Computed values

When a silver-on-silicon substitution in zincblende silicon carbide (net spin 2 μB at charge -1 and 1 μB at charge -2) is calculated with r²SCAN (remark: the spin is unsure; one charge would lose its carrier to a band; such values missed their lab check), the effective phonon energy (charge -1, along the -1/-2 configuration coordinate) is 54 meV, the relaxation energy (charge -2, from the geometry of charge -1) is 0.22 eV, the Huang Rhys factor (charge -2, from the geometry of charge -1) is 3.2 and the effective phonon energy (charge -2, along the -1/-2 configuration coordinate) is 56 meV.
When Zn on Ti's site in rutile TiO2 (space group P42/mnm) (net spin 1 μB at charge -1 and 0 μB at charge -2) is calculated with DD-r2SCAN (remark: one charge is never the lowest (negative U); depends on the cell's size; such values missed their lab check), the effective phonon energy (charge -1, along the -1/-2 configuration coordinate) is 31 meV, the relaxation energy (charge -2, from the geometry of charge -1) is 1.46 eV, the Huang Rhys factor (charge -2, from the geometry of charge -1) is 37, the effective phonon energy (charge -2, along the -1/-2 configuration coordinate) is 36 meV and the emission width at 0 K (electron capture at charge -1) is 0.56 eV.
When a lanthanum-on-hafnium substitution in orthorhombic hafnium oxide (space group Pca2_1) (net spin 3 μB at charge +2 and 2 μB at charge +1) is calculated with r²SCAN (remark: the same atoms are lower as another defect; the spin is unsure; one charge would lose its carrier to a band; such values missed their lab check), the effective phonon energy (charge +2, along the +2/+1 configuration coordinate) is 22 meV, the relaxation energy (charge +1, from the geometry of charge +2) is 0.89 eV, the Huang Rhys factor (charge +1, from the geometry of charge +2) is 24, the effective phonon energy (charge +1, along the +2/+1 configuration coordinate) is 29 meV and the emission width at 0 K (electron capture at charge +2) is 0.41 eV.
We ran DD-r2SCAN on a copper-on-zirconium substitution in monoclinic zirconia (space group P2_1/c) (net spin 3 μB at charge +2 and 2 μB at charge +1) (remark: the same atoms are lower as another defect; the spin is unsure; such values missed their lab check) and found that its effective phonon energy (charge +2, along the +2/+1 configuration coordinate) is 33 meV, its relaxation energy (charge +1, from the geometry of charge +2) is 1.34 eV, its Huang Rhys factor (charge +1, from the geometry of charge +2) is 32, its effective phonon energy (charge +1, along the +2/+1 configuration coordinate) is 37 meV and its emission width at 0 K (electron capture at charge +2) is 0.58 eV.
We ran HISS on a bromine-on-oxygen substitution in beta-gallium oxide (space group C2/m) (on the O site with 3 Ga neighbours at a mean 1.91 Å, net spin 0 μB at charge +3 and 1 μB at charge +2) (remark: one charge is never the lowest (negative U); one vibration describes it poorly; such values missed their lab check) and found that its effective phonon energy (charge +3, along the +3/+2 configuration coordinate) is 48 meV, its Huang Rhys factor (charge +2, from the geometry of charge +3) is 120, its effective phonon energy (charge +2, along the +3/+2 configuration coordinate) is 23 meV and its emission width at 0 K (electron capture at charge +3) is 0.73 eV.
We ran r²SCAN on a pair made of a sulfur-on-oxygen substitution and a tin-on-silicon substitution in α-quartz silica (net spin 1 μB at charge +1 and 0 μB at charge 0) (remark: such values missed their lab check) and found that its effective phonon energy (charge +1, along the +1/0 configuration coordinate) is 16 meV, its relaxation energy (charge 0, from the geometry of charge +1) is 1.13 eV, its Huang Rhys factor (charge 0, from the geometry of charge +1) is 41, its effective phonon energy (charge 0, along the +1/0 configuration coordinate) is 21 meV and its emission width at 0 K (electron capture at charge +1) is 0.56 eV.
We ran HSE on a pair made of a magnesium-on-aluminum substitution and hydrogen in an interstitial position in alpha-alumina (net spin 1 μB at charge +1 and 0 μB at charge 0, in a metastable form at charge +1) (remark: one charge is never the lowest (negative U); such values missed their lab check) and found that its effective phonon energy (charge +1, along the +1/0 configuration coordinate) is 48 meV, its relaxation energy (charge 0, from the geometry of charge +1) is 1.65 eV, its Huang Rhys factor (charge 0, from the geometry of charge +1) is 25, its effective phonon energy (charge 0, along the +1/0 configuration coordinate) is 59 meV and its emission width at 0 K (electron capture at charge +1) is 0.80 eV.